We ran MACE-MPA-0 (machine-learned potential) on Hg6 S5 Te1 [P3m1] and found that its c44 is 11.65 GPa, its ν_VRH is 0.360, its v_L (polycrystal) is 2.918 km s⁻¹, its S-wave velocity of the polycrystalline material is 1.365 km s⁻¹ and its θ_D from the mean sound velocity is 149.4 K.

We ran SevenNet-0 (machine-learned potential) on Na2TaNbO6 [R3] and found that its c44 is 40.35 GPa, its ν_VRH is 0.300, its v_L (polycrystal) is 5.675 km s⁻¹, its S-wave velocity of the polycrystalline material is 3.035 km s⁻¹ and its θ_D from the mean sound velocity is 436.1 K.

When Bi1 Sb1 Te3 [R3m] is calculated with SevenNet-l3i5+D3(BJ) (machine-learned potential), the c44 is 24.98 GPa.

When Ge2 S1 Se1 [R-3m] is calculated with DFT (PBEsol), the c44 is 72.18 GPa, the ν_VRH is 0.206, the v_L (polycrystal) is 5.116 km s⁻¹, the S-wave velocity of the polycrystalline material is 3.112 km s⁻¹ and the θ_D from the mean sound velocity is 371.8 K.